Compound & System & Method & Remark & Result \\
\hline
chlorine at the coincidence-lattice interface of rhodium (111) with the nitrogen-terminated (0001) face of WC-type TaN & one solute atom per 1.00 nm², with TaN strained 1.5% and 1.5% to fit a 16:13 surface-cell match at 13.9° rotation & RPBE & not checked against measurements; an idealized interface, with no sites tried inside the TaN & segregation energy from a substitutional site in bulk Rh (negative if bound) (most stable site) -1.61 eV \\
β-silicon nitride & Si-on-N antisite (Si$_{N}$), charge +2, spin 1/2, on the N site with 3 Si at a mean 1.73 Å, about C1 symmetry, nucleus: Si with 3 N at 1.70 to 1.72 Å and 1 Si at 2.22 Å, 2.22 Å from the atom with the most spin & HSE06 hybrid DFT & the isotropic part lacks core polarization & principal ²⁹Si hyperfine value (smallest in size) -14.3 MHz; principal ²⁹Si hyperfine value (middle in size) -14.9 MHz; principal ²⁹Si hyperfine value (largest in size) -30.1 MHz \\
interstitial H near the interface of nitrided SiO2 on 4H-SiC(11-20) & site in a-SiO$_2$ at 5.5 Å from interface no. 1, bound to 1 O in the +1 state and to 1 Si in the -1 state & HSE06 hybrid DFT & one site in one model; shallow levels aren't counted; its depth differs with its charge & stable charge with the Fermi level at the VBM of 4H-SiC 1 e; stable charge with the Fermi level at the CBM of 4H-SiC -1 e \\
8-formula-unit SrTiO$_3$ perovskite supercell with 5 Hf substituted for Ti & one special quasirandom structure, stress-free & DFT-LDA & not checked against measurements & energy relative to 0.375 perovskite SrTiO3 + 0.625 perovskite SrHfO3 69.9 meV per formula unit \\
Si$_3$Ge (P-4m2) doped with 7.5×10²⁰ cm⁻³ phosphorus (2.08% of the Si sites) & ordered alloy, periodic array of neutral dopants, site beside 4 Si, at the undoped r2SCAN lattice, site symmetry -42m, no spin-orbit coupling & TASK on r²SCAN geometries & the same calculation in HSE06 missed its lab check; another form is close in energy, and other methods may prefer it & optical effective mass along c (undoped host with as many electrons in rigid bands) 0.404 m_e; optical effective mass perpendicular to c (undoped host with as many electrons in rigid bands) 0.450 m_e \\
the gas-phase dissociative ionization e⁻ + Ni(OH) → Ni⁺ + OH + 2 e⁻ & - & ωB97M-V//ωB97X-D3(BJ) & not checked against measurements; the double hybrid and the other functionals disagree & thermochemical threshold energy at 0 K 10.95 eV \\
F-terminated amorphous Al$_2$O$_3$ (7.2 F nm⁻²) & (dimethylamino)trimethylsilane adsorbed, 1.11 nm² surface unit cell & r²SCAN+rVV10 & one patch of a glass that a learned potential made; the slab has a lower form & shortest distance from the molecule's N to the surface's Al 2.02 Å; elongation of the molecule's most stretched Si-N bond on adsorption 7 %; net Bader charge of the adsorbed molecule 0.07 e \\
hexagonal tantalum diboride & after r2SCAN structural relaxation & DFT (PBEsol) & - & ballistic conductance per area (across the (0001) plane) 1.31 ×10¹⁵ S/m²; ballistic conductance per area (across the (10-10) plane) 1.29 ×10¹⁵ S/m²; ballistic conductance per area (across the (11-20) plane) 1.30 ×10¹⁵ S/m²; ballistic conductance per area (across the (10-11) plane) 1.29 ×10¹⁵ S/m² \\
gas-phase oxygen atom transfer reaction MoO$_3$ + CO → MoO$_2$ + CO$_2$ & - & ωB97X-D3(BJ) & - & reaction entropy at 298 K and 1 bar 8.0 J/(mol K); zero-point contribution to the reaction enthalpy 7.2 kJ/mol \\
dissociative electron attachment to gas-phase CH$_2$FBr yielding CHFBr⁻ + H & - & PBE0-D3(BJ)//ωB97X-D3(BJ) & not checked against measurements & thermochemical threshold energy at 0 K 2.87 eV \\
amorphous Ga-Zn oxide (Ga:Zn = 1:2) & metal with a share of the trapped electrons at an O vacancy holding one H (charge -1; with two electrons trapped on metals) & LAK ΔSCF on r²SCAN geometries & not checked against measurements; a learned potential made the glass; without the cell's charged background, about 0.2 eV higher per unit of positive charge; some sites include a lasting rearrangement of the glass; most sites are probably less stable than at charge +1 & core-level Ga 2p binding-energy shift (relative to its element's mean in the defect-free film, mean over 4 sites where that is Ga) -0.53 eV; core-level Ga 2p binding-energy shift (relative to its element's mean in the defect-free film, lowest of 4 sites where that is Ga) -0.73 eV; core-level Ga 2p binding-energy shift (relative to its element's mean in the defect-free film, highest of 4 sites where that is Ga) -0.20 eV \\
bare TiN(100) & surface Ti atom (bonded to H and 5 N; 0.1 Å below the adsorbate-free surface's top heavy atom; one of 2 alike) beside intact adsorbed SiH3(NiPr2), coverage 0.86 per nm² & r²SCAN+rVV10 & - & bond length Ti-H 1.95 Å; shortest bond length Ti-N 2.03 Å; longest bond length Ti-N 2.21 Å \\